Computed values

## Zn2Si2P3Sb (C2), on the lattice of Zn2Si2As3Sb
mTASK results
m_h* (harmonic average over directions): 0.259 m0

## Cs2KZrOF5 (I4mm)
PBEsol results
remark: doubtful
m_h* (harmonic average over directions): 3.550 m0

## MnC18N5H16O4 (P-1), +3% uniaxial strain along [001]
rVV10 results
remark: doubtful
m_h* (harmonic average over directions): 1.358 m0

## C34H44 (P-1, #2), at 3 GPa
LDA results
remark: doubtful
m_h* (harmonic average over directions): 3.963 m0

## KNaSr2Cl6 (R3, #146)
LDA results
remark: doubtful
m_h* (harmonic average over directions): 1.797 m0

## zinc-blende magnesium selenide (F-43m, #216), +1.12% shear strain between [001] and [110]
GLLB-SC results
m_h* (harmonic average over directions): 0.631 m0

## SnGe2O6 (P-31m)
TASK results
remark: doubtful
m_h* (harmonic average over directions): 2.691 m0

## BaSrNb4O12 (SBN50) (P2/m, #10), +2.4% biaxial strain in the (100) plane
BEEF-vdW results
remark: doubtful
m_h* (harmonic average over directions): 1.867 m0

## hcp argon (P6_3/mmc, #194)
LDA results
m_h* (harmonic average over directions): 2.010 m0

## MgZn3S3Te (P3m1, #156), +2.25% shear strain between [0001] and [1-100]
LDA results
m_h* (harmonic average over directions): 0.293 m0

## C10F4N4S4 (P21/c)
SCAN+rVV10 results
remark: doubtful
m_h* (harmonic average over directions): 2.119 m0

## perovskite thallium manganese fluoride
TASK results
remark: doubtful
m_h* (harmonic average over directions): 4.714 m0